DFT results

Task: estimate the ωB97M-V//ωB97X-D3(BJ) result for gaseous PMe(NHMe) (name: methyl(methylamido)phosphorus) (remark: not checked against measurements).
Answer: adiabatic ionization energy (AIE) 6.34 eV

Q: What does B3LYP-D4/C-PCM give for intermediate 2 of the In(OH)2(H2O)-OIn(OH)2(H2O) + H2PO4⁻ reaction in water (In–O scission, cluster model of In2O3) (3 further explicit waters, etchant at 1 mol/L, a path on which the metal first binds the new group; at this point: with the bond whole and a new group other than water on the metal)?
A: The In-O bond distance (bond to the leaving group) is 2.200 Å.

Q: What does r2SCAN+rVV10 give for tetragonal (P42/nmc) HfO2:Co with Co at a cation-site fraction of 3.12% and compensating V_O at an O-site fraction of 1.56% (cell and ions relaxed to zero stress, single Hf31CoO63 SQS cell)?
A: The average Bader charge per Co atom is 1.36 e, the average Bader charge per Hf atom is 2.74 e and the average Bader charge per O atom is -1.37 e.

Task: estimate the r2SCAN+rVV10 with PBEsol's Born charges and ε∞ result for TiO2 (rutile phase, 16-f.u. supercell, 1 Ti replaced with Zr) (stress-free, space group Fmmm, the ideal rutile cell's axes a ≤ b, single domain at 0 K and fixed strain) (remark: this method missed its lab check; a very soft mode makes the permittivity uncertain along one axis; functionals disagree over twofold along one direction; functionals disagree on whether it's polar; its symmetry isn't settled; undoped rutile TiO2 comes out much too soft).
Answer: lowest principal static dielectric constant 580, intermediate principal component of the diagonalized static dielectric tensor 2580 and ε_static (largest eigenvalue) 2940

Q: What does RPBE on rescaled r2SCAN geometries give for a free-standing 0.77 nm thick (100) film of Ir (Fm-3m) (4 atomic layers, with 6.7 O atoms/nm² adsorbed in an ordered layer on the top face, 300 K, current along [001]) (remark: not checked against measurements)?
A: The Sharvin conductance per width GSh/W at a Fermi-level offset of -0.2 eV is 15.3 G₀/nm, the Sharvin conductance per width GSh/W at a Fermi-level offset of -0.1 eV is 15.0 G₀/nm, the Sharvin conductance per width GSh/W at a Fermi-level offset of +0.1 eV is 13.8 G₀/nm and the Sharvin conductance per width GSh/W at a Fermi-level offset of +0.2 eV is 13.6 G₀/nm.

Q: What does a collision-limit estimate on ωB97M(2)//PBE0-D3(BJ) give for the gas-phase reaction NbCl4(NMe2) → NbCl4 + NMe2 (remark: not checked against measurements)?
A: The maximum possible log10 k∞ at 200 °C, k∞ in s⁻¹ is -8.6, the maximum possible log10 k∞ at 300 °C, k∞ in s⁻¹ is -3.8 and the maximum possible log10 k∞ at 400 °C, k∞ in s⁻¹ is -0.4.

Task: estimate the DFT-r2SCAN result for Pca2₁ Hf0.5Zr0.5O2 with 12.5% Dy on cation sites, compensated by vacancies on 3.12% of O sites (unstressed, one Hf14Zr14Dy4O62 SQS, +P to −P along the lowest unconstrained path located, 32 f.u. switched) (remark: not checked against measurements).
Answer: polarisation switching barrier 67.6 meV per formula unit

Task: estimate the transition-state theory on HSE06-D3(BJ)//r2SCAN+rVV10 result for the reaction C2H4(g) → C2H4* (addition to dangling bonds; one C atom bonds to each site) at the two atoms of one dimer (bare Ge and bare Ge) on otherwise Cl-covered Si(001) with a (2×1) reconstruction (slab model with a 2.36 nm² lateral cell) (remark: r2SCAN+rVV10 missed its lab check on barriers).
Answer: decadic logarithm of the rate per available site in 1/s, from the gas phase over the barrier, at 1 Torr and 800 °C 4.5, decadic logarithm of the rate per available site in 1/s, from the gas phase over the barrier, at 1 Torr and 1000 °C 4.2, log10 of the rate constant in s⁻¹ from the adsorbed state at 400 °C 10.2, log10 of the rate constant in s⁻¹ from the adsorbed state at 600 °C 10.7, log10 of the rate constant in s⁻¹ from the adsorbed state at 800 °C 11.0 and log10 of the rate constant in s⁻¹ from the adsorbed state at 1000 °C 11.3

Q: What does B2GP-PLYP-D3(BJ)//ωB97X-D3(BJ) give for gaseous MoI2 (name: molybdenum diiodide) (remark: not checked against measurements; probably a little low, as the bonds to iodine come out too short)?
A: The vertical EA is 2.10 eV and the vertical detachment energy (VDE) of the anion is 2.85 eV.

Task: estimate the r2SCAN on r2SCAN+rVV10 geometries result for a surface O atom (bonded to H and Hf, and to Si of the adsorbate; 0.1 Å above the adsorbate-free surface's top heavy atom) beside reacted SiCl2 (split into ClSi (on Hf and O) and Cl (on Hf)) on hydroxylated monoclinic HfO2 (-111) facet with 2.3 terminal OH and 2.3 μ-OH groups per nm² (adsorbed at an areal density of 0.76/nm²) (remark: other products may be lower).
Answer: ground-state Bader charge of O -1.43 e and Q_Bader of O (final state, incl. core-hole charge) -0.92 e

Task: estimate the DLPNO-CCSD(T)/CBS//B3LYP-D4 plus ωB97M-V/SMD solvation result for OH⁻ attack on cluster-modeled low-k organosilicate (Si(OH)3-CH3) in water with Si-C bond rupture (plus 3 explicit H2O, etchant conc. 1 M, proceeding associatively) (remark: this method missed its lab check).
Answer: Gibbs free energy of association of the separated reactants into the reactant complex at 25 °C 0.6 kJ mol⁻¹, activation free energy from the separated reactants to the first transition state (Si–O bond formation) at 25 °C 54.2 kJ mol⁻¹, Gibbs energy of the addition intermediate at 25 °C measured from the isolated reactants 36.8 kJ mol⁻¹, Gibbs free energy of TS2 (Si–C bond cleavage with H transfer) relative to the separated reactants at 25 °C 124.9 kJ mol⁻¹ and ΔG(separated reactants → product complex) at 25 °C -102.3 kJ mol⁻¹

Q: What does transition-state theory on rev-vdW-DF2//r2SCAN+rVV10 give for the reaction CBr4(g) → CBr3* + Br* (dissociative adsorption; CBr3 goes to the P atom and Br to the In atom) at two top atoms that surface each other across a trough (bare In and bare P) on InP(110) surface without adsorbates (slab model with a 1.47 nm² lateral cell) (remark: r2SCAN+rVV10 missed its lab check on barriers; its electronic state is in doubt)?
A: The decadic logarithm of the rate per available site in 1/s, from the gas phase over the barrier, at 1 Torr and 400 °C is 1.4, the decadic logarithm of the rate per available site in 1/s, from the gas phase over the barrier, at 1 Torr and 550 °C is 1.6, the decadic logarithm of the rate per available site in 1/s, from the gas phase over the barrier, at 1 Torr and 700 °C is 1.8, the log10 of the rate constant in s⁻¹ from the adsorbed state at 400 °C is 8.4, the log10 of the rate constant in s⁻¹ from the adsorbed state at 550 °C is 9.4 and the log10 of the rate constant in s⁻¹ from the adsorbed state at 700 °C is 10.1.